{"compound": "metathesis reaction MoO2F2 + AlH3 → MoH(O)2F + AlH2F in the gas phase", "method": "transition-state theory with Eckart tunneling on r2SCAN-D4//ωB97X-D3(BJ)", "remark": "not checked against measurements; in ωB97M-V at 300 °C it's limited by collisions, so only an upper bound; overstated, as the saddle lies below the reactants; the pair may be trapped as a complex; a second search found a slower path, over a saddle", "log10(k∞/cm³ molecule⁻¹ s⁻¹) at 100 °C": -9.4, "log10(k∞/cm³ molecule⁻¹ s⁻¹) at 200 °C": -9.3, "log10(k∞/cm³ molecule⁻¹ s⁻¹) at 300 °C": -9.3, "log10(k∞/cm³ molecule⁻¹ s⁻¹) at 400 °C": -9.2}
{"compound": "amorphous SiO2 with a free OH surface concentration of 1.4 × 10¹⁴ cm⁻²", "system": "one impact of a neutral 25 eV H atom, incident along the normal, aimed at a point 0.1 Å from the highest Si atom, on a line that passes 1.28 Å from O at the top and 1.96 Å from H 0.1 Å above the top, slab at 0 K, depths below the host's highest atom, negative above it", "method": "r2SCAN molecular dynamics", "remark": "the pseudopotentials make the closest collision's repulsion too low; one trajectory, not a mean; a learned potential made the glass", "projectile depth after 0.1 fs [Å]": -2.51, "projectile depth after 1 fs [Å]": -1.88, "projectile depth after 2 fs [Å]": -1.25, "projectile depth after 2.9 fs [Å]": -0.63, "projectile depth after 3.9 fs [Å]": 0.00, "projectile depth after 4.6 fs [Å]": 0.28}